crystal & case & theory & remark & core-level Ru 3d5/2 binding energy (from the Fermi level, calibrated to one measured line) [eV] & core-level Ru 3d5/2 binding-energy shift (relative to the substrate's own line) [eV] \\
\hline
bare Ru(0001) & surface Ru atom (bonded to 9 Ru, and to Ru of the adsorbate; level with the adsorbate-free surface's top heavy atom) beside the adsorbed product of the step RuO4 → RuO3* + O*, coverage 0.99 per nm² & RPBE ΔSCF on r2SCAN+rVV10 geometries & its lab check passed, but had no case like this; the product may have lower forms & 279.73 & -0.27 \\